Calculated properties

## BaCuAuP (P4/nmm)
r2SCAN results
interband ε2 (3 eV): 7.6
interband ε2 (5 eV): 6.9

## Sr4PdPt3 (Pmm2)
r2SCAN results
sunlight absorbed by an opaque piece: 54 %
daylight through a 10 nm film: 36 %
width of hyperbolic range: 0.00 eV
mean interband ε2 from 800 to 2500 nm: 22